DFT results

* (100)-oriented LiMgCuAl surface [F-43m, no. 216]: r²SCAN vacuum work function 3.53 eV